Calculated properties

| Crystal | Symmetry | System | Functional | Remark | Result |
|---|---|---|---|---|---|
| wz-AlN:Mg,Ti with 25% Mg and 25% Ti as percentages of all cation sites | - | cell and ions relaxed to zero stress, single Al24Mg12Ti12N48 SQS cell | DFT (LDA) | the same calculation in HSE06 missed its lab check | calculated band gap (counting any defect levels) 1.41 eV |
| otherwise H-terminated Si(110) | - | reaction SiH3Cl(g) → SiH2Cl* + H* (dissociative adsorption) at two top atoms that surface each other across a trough (bare Si and bare Si), lateral cell area of 1.25 nm² | HSE06-D3(BJ)//r²SCAN+rVV10 | r2SCAN+rVV10 missed its lab check on barriers | activation barrier (from the adsorbed state) 0.12 eV; transition-state energy (relative to the separated reactants) -0.24 eV; reverse barrier 2.35 eV; overall barrier (largest rise from any state to a later one) 0.12 eV |
| slab model of the tetragonal Hf0.5Zr0.5O2 (001) surface (P42/nmc, free-standing, 2 cation layers) | - | indexed on a 3.6 × 3.6 × 5.2 Å cell, Hf and Zr in alternate planes, in-plane lattice relaxed, with areas as cut, bare, held to its symmetry | HSE06 on r²SCAN+rVV10 geometries | this method missed its lab check; keeps its phase only while its symmetry is held; the k-mesh can miss a band edge | ionisation energy (from the bulk band edge, mean of both faces) 8.74 eV |
| isolated neutral H–In atom pair | - | lowest state identified, atoms colliding head-on, vs. initial relative kinetic energy | scalar-relativistic CCSD(T) | not checked against measurements | distance of closest approach (at 1000 eV) 0.1993 Å; distance of closest approach (at 3000 eV) 0.1067 Å |
| the gas-phase dissociative electron attachment e⁻ + Sn(tBu)(NMe2) → Sn(tBu)⁻ + NMe2 | - | - | ωB97M-V//ωB97X-D3(BJ) | not checked against measurements | thermochemical threshold energy at 0 K 1.62 eV |
| the gas-phase dissociative ionization e⁻ + SiMe(OEt) → SiMe + OEt⁺ (rearranged) + 2 e⁻ | - | - | ωB97M-V//ωB97X-D3(BJ) | not checked against measurements | thermochemical threshold energy at 0 K 10.99 eV |
| NH2/NH-terminated amorphous Si3N4 (4.3 NH2/nm², 4.3 NH/nm²) | - | reaction Mo(CO)6 → MoC6O6(NH2)* (in which the surface's Si-N bond parts, with what it took from the surface in brackets) at a full inhibitor layer of hexafluoroacetylacetone (enol) (bound by Hhfac + NH2* → C5HO2F6* + NH3; 1.7 per nm²), 1.16 nm² supercell, gas pressure 10 Pa | transition-state theory on r²SCAN+rVV10 | not checked against measurements; its edge-sharing tetrahedra may be unusually reactive; one patch of a glass that a learned potential made; the product can fall back, so it assumes a further step that takes 1 s; the slab has a lower form; with estimated vibrations | log10 of the net rate per site in s⁻¹, ignoring competing reactions (150 °C) -15.5; log10 of the net rate per site in s⁻¹, ignoring competing reactions (250 °C) -12.9; log10 of the net rate per site in s⁻¹, ignoring competing reactions (350 °C) -12.6 |
| isolated neutral Ne–I atom pair | - | lowest electronic state found, unrestricted calculation | scalar-relativistic r²SCAN | - | net number of unpaired spins (0.5 Å apart) 1; net number of unpaired spins (0.6 Å apart) 1; net number of unpaired spins (0.7 Å apart) 1; net number of unpaired spins (0.8 Å apart) 1; net number of unpaired spins (0.9 Å apart) 1; net number of unpaired spins (1 Å apart) 1 |
| the gas-phase reaction AlH2Ph → AlH2 + Ph | - | - | a collision-limit estimate on ωB97M-V//PBE0-D3(BJ) | not checked against measurements | log10 of an upper bound on the high-pressure rate constant in s⁻¹ (200 °C) -25.6; log10 of an upper bound on the high-pressure rate constant in s⁻¹ (300 °C) -18.0; log10 of an upper bound on the high-pressure rate constant in s⁻¹ (400 °C) -12.6 |
| aqueous SiH2F-GeH3 + OH⁻ reaction (Si–Ge cleavage, SiGe cluster model) | - | 3 additional explicit H₂O, etchant at 1 mol L⁻¹, associative reaction path | r²SCAN-D4/SMD//B3LYP-D4 | this method missed its lab check; the change with temperature is unreliable; rough, as its top isn't a saddle; ωB97M-V's barriers for Ge and SiGe are far above those from measured etch rates | log10 of the Eyring rate per bond in s⁻¹ (80 °C, 1 mol/L of etchant) 6.6 |
| wurtzite GaN | - | V_Ga–V_N complex, charge +1, spin 1/2, about C1 symmetry, nucleus: Ga with 4 N at 1.94 to 1.95 Å, 3.5 Å from the atom with the most spin | DD-PBE0 on HSE06 geometries | the isotropic part lacks core polarization | isotropic ⁶⁹Ga hyperfine coupling a -7.36 MHz; axial ⁶⁹Ga hyperfine coupling b (A∥ = a + 2b) 0.44 MHz |
| Al3Zr | I4/mmm | point defect Mg_Al, 4c sublattice of Al, Strukturbericht D0_23 | PBEsol + defect scattering theory | not checked against measurements | residual resistivity in the dilute limit (averaged over directions) 2.64 μΩ cm per at.% |
| ionizing collision of an electron with a free CF3SO3H molecule producing CF3SO3 + H⁺ + 2e | - | parent molecule: trifluoromethanesulfonic acid | PBE0-D3(BJ)//ωB97X-D3(BJ) | not checked against measurements | thermochemical threshold energy at 0 K 18.09 eV |
| α-Al2O3 | R-3c | point defect As_O, charge 0, spin 1/2, about C2 symmetry, nucleus: Al with 5 O at 1.78 to 2.18 Å, 2.28 Å from the atom with the most spin, mean of 2 alike | r²SCAN on HSE06 geometries | - | quadrupole coupling eQVzz/h of ²⁷Al -12.6 MHz; net spin on the atom (in its Voronoi cell) 0.046 electrons |
| CsCl-type RuAl Σ9 (221)[1-10] symmetric tilt grain boundary with interstitial H | - | segregant areal density 3.75 nm^-2 | r²SCAN + Landauer transport | this method missed its lab check on pure metals' clean boundaries; may not be converged | specific resistance added to the clean boundary's 0.121 fΩ m²; specific resistance 0.971 fΩ m²; mean electron reflection probability 57.3 %; Landauer conductance per area 0.5894 ×10¹⁵ S/m² |
| V_O defect in the interface region of Al2O3 on Al0.25Ga0.75N(0001) | - | Ga-face (0001) Al0.25Ga0.75N/amorphous Al2O3 interface 1, 0.8 Å on the a-Al2O3 side, bonded to 2 Al + 1 Ga | DFT (r2SCAN) | one site in one model; a nearby site is lower; a lower state of another sort isn't counted; a lower structure may be missing; the same calculation in HSE06 missed its lab check | transition level above valence band of Al0.25Ga0.75N (+2/0) 1.75 eV |
| C | Fd-3m | interstitial Zn, charge +2 | DFT (r2SCAN) | - | distance from Zn to C (the 4 nearest C) 1.75 Å; stretching force constant between Zn and C (the 4 nearest C) 28.8 eV/Å²; distance from Zn to C (the 5th to 10th nearest C) 1.94 Å; stretching force constant between Zn and C (the 5th to 10th nearest C) 13.0 eV/Å² |
| reaction of the SiGe model cluster Si(GeH3)(OH)2-GeH3 with OH⁻ and N(CH3)4⁺ in water that breaks the Si–Ge bond | - | associative mechanism, 3 additional explicit waters, preformed etchant complex at 1 mol/L | ωB97M-V/SMD//B3LYP-D4 | this method missed its lab check | electronic energy of the product complex relative to the separated reactants -178.7 kJ/mol |
| MoO2Cl2* → MoO2Cl* + Cl* on O-precovered, Si-terminated tetragonal MoSi2(112) (12.1 O/nm²) | - | lateral cell area: 1.24 nm² | harmonic transition-state theory on RPBE//rev-vdW-DF2 | the surface itself rearranges; the layer rearranges into a higher form than its reference, and a lower one may exist; the layer has a lower arrangement that the search missed; the saddle has no imaginary mode on a rigid slab; may include a further rebuilding of the surface; DFT didn't follow the whole path | log10 of the backward rate constant in s⁻¹ (300 °C, per site at unit coverages) -3.0 |
| H2/Rh(111) with 2.5 EtCp nm⁻² preadsorbed | - | lateral cell area: 1.57 nm² | optB88-vdW//rev-vdW-DF2 | the same calculation in rev-vdW-DF2 missed its lab check on clean surfaces; an adsorbed state may be short-lived; it may split as it lands; the clean surface's cell may differ in width; it binds differently on the clean surface | change in adsorption energy from the clean surface (positive if weaker) 0.32 eV |
| gas-phase dissociation MoCpH(CO)⁺ → MoCpH⁺ + CO | - | - | ωB97M-V//ωB97X-D3(BJ) | not checked against measurements | dissociation energy at 0 K 1.35 eV |
| the gas-phase ion-pair formation e⁻ + ZnCl2(NH3) → ZnCl2⁻ + NH3⁺ + e⁻ | - | - | B2GP-PLYP-D3(BJ)//ωB97X-D3(BJ) | not checked against measurements | thermochemical threshold energy at 0 K 9.82 eV |
| outward diffusion of N at the Mo(111) surface | - | 1.9 N atoms/nm², from its most stable site up to 2.15 Å deep to that on the surface | r²SCAN+rVV10 on rescaled rev-vdW-DF2 geometries | - | overall barrier (without zero-point energy) 1.44 eV |
| gas-phase dissociative electron attachment e⁻ + WCp(CO)2 → W(CO)2⁻ + Cp | - | - | r²SCAN-D4//ωB97X-D3(BJ) | not checked against measurements; a ground state's spin is unsure | thermochemical threshold energy at 0 K 2.98 eV |
| a single Al adatom at a B step (with a triangular microfacet) of Cu(111) | - | - | r²SCAN+rVV10 | this method missed its lab check on metal adatoms; one such structure, met by chance | adsorption energy from the free atom, once it has entered or rearranged the surface -4.450 eV |
| gaseous ZnCl | - | name: zinc monochloride | ωB97M-V//ωB97X-D3(BJ) | - | Zn 4s share of the extra electron's orbital in the relaxed anion 68 %; Cl 3p share of the extra electron's orbital in the relaxed anion 24 %; share of the extra electron's orbital in the relaxed anion that lies outside the free atoms' occupied shells 7 %; root-mean-square radius of the extra electron's orbital in the relaxed anion 2.1 Å |
| gas-phase reaction Ru(cymene)(chd) → Ru(cymene) + chd | - | chd: 1,3-cyclohexadiene, cymene: p-cymene | ωB97M-V//PBE0-D3(BJ) | not checked against measurements; unsure, as CCSD(T) disagrees | reaction enthalpy at 298 K 343.7 kJ/mol |
| wz-AlN:Zn,Ta with 25% Zn and 12.5% Ta as percentages of all cation sites | - | stress-free, Al30Zn12Ta6N48 SQS supercell, one configuration, monodomain | r²SCAN+rVV10 | not checked against measurements | elastic constant C11 319 GPa; elastic constant C12 136 GPa; elastic constant C13 114 GPa; elastic constant C33 283 GPa; elastic constant C44 89 GPa |
| SiFCH3* dissociation to CH3* + SiF* on Si-terminated TiSi2 (C54) (111) | - | - | r²SCAN+rVV10//rev-vdW-DF2 | not checked against measurements | reaction energy (each species adsorbed separately) 0.57 eV |
| hydroxylated monoclinic HfO2(001), with 7.6 bridging OH per nm² | - | N atom (in C6H18HfN3; bonded to 2 C and Hf; one of 2 alike) of the adsorbed product of the step O-H* + Hf(NMe2)4 → O-Hf(NMe2)3* + HNMe2, coverage 0.95 per nm² | r²SCAN ΔSCF on r²SCAN+rVV10 geometries | not checked against measurements; the product may have lower forms | core-level N 1s binding-energy shift (relative to N bonded to 2 C and Hf in gaseous Hf(NMe2)4) -0.53 eV; initial-state part of the N 1s shift (relative to N bonded to 2 C and Hf in gaseous Hf(NMe2)4) 0.34 eV; final-state (screening) part of the N 1s shift (relative to N bonded to 2 C and Hf in gaseous Hf(NMe2)4) -0.87 eV |
| monoclinic HfO2(001) on amorphous SiO2 | - | O atom (bonded to 1 Si at 1.65 Å and 2 Hf at 2.11 to 2.44 Å; 1.5 Å from the defect's centre; 0.3 Å into the monoclinic HfO2 from the interface) at an O vacancy (charge +2; 1.8 Å into the monoclinic HfO2 from the interface) in a stack | r²SCAN ΔSCF on HSE06 geometries | atoms' shifts narrowly missed their lab check; one small model of the interface; atoms move off their sites | core-level O 1s binding-energy shift (relative to the mean line inside the monoclinic HfO2 without the defect) 1.71 eV |
| unsupported (010) nanosheet comprising 8 cationic layers of m-ZrO2 (P21/c) | - | clean surface | r²SCAN+rVV10 | not checked against measurements; the k-mesh can miss a band edge | electron affinity (from the bulk band edge, mean of both faces) 3.93 eV |